DFT results

Q: What does r²SCAN give for In3Ni2RhY3 in P-62m, hexagonal?
A: The ⟨V_Bader⟩(Y) is 16.1 Å^3, the ⟨V_Bader⟩(Ni) is 22.3 Å^3, the ⟨V_Bader⟩(Rh) is 22.3 Å^3 and the ⟨V_Bader⟩(In) is 23.3 Å^3.

Task: estimate the r2SCAN+rVV10 result for CsTeTl in C2/m, monoclinic.
Answer: ⟨V_Bader⟩(Cs) 41.8 Å^3, ⟨V_Bader⟩(Tl) 37.0 Å^3 and ⟨V_Bader⟩(Te) 53.4 Å^3

Q: What does r²SCAN give for Ge3Mg4SnSr2 in P-4m2, tetragonal?
A: The ⟨V_Bader⟩(Sr) is 21.4 Å^3, the ⟨V_Bader⟩(Mg) is 7.5 Å^3, the ⟨V_Bader⟩(Sn) is 39.9 Å^3 and the ⟨V_Bader⟩(Ge) is 43.8 Å^3.

Q: What does r²SCAN give for ordered Cs0.4Na0.6H in C2/m, monoclinic?
A: The ⟨V_Bader⟩(Cs) is 40.2 Å^3, the ⟨V_Bader⟩(Na) is 10.9 Å^3 and the ⟨V_Bader⟩(H) is 20.4 Å^3.

Q: What does r²SCAN give for Ca3La2Ru2 in C2/m?
A: The ⟨V_Bader⟩(Ca) is 20.8 Å^3, the ⟨V_Bader⟩(La) is 33.1 Å^3 and the ⟨V_Bader⟩(Ru) is 41.0 Å^3.

Q: What does r²SCAN give for AgSn2 in I4/mmm?
A: The ⟨V_Bader⟩(Ag) is 20.1 Å^3 and the ⟨V_Bader⟩(Sn) is 25.5 Å^3.

Q: What does r²SCAN give for SrCaGe4 in Immm?
A: The ⟨V_Bader⟩(Sr) is 19.8 Å^3, the ⟨V_Bader⟩(Ca) is 15.2 Å^3 and the ⟨V_Bader⟩(Ge) is 28.1 Å^3.

Q: What does r2SCAN+U give for Rb2NaTi3F12 in P21/m?
A: The ⟨V_Bader⟩(Rb) is 27.3 Å^3, the ⟨V_Bader⟩(Na) is 8.3 Å^3, the ⟨V_Bader⟩(Ti) is 8.0 Å^3 and the ⟨V_Bader⟩(F) is 15.8 Å^3.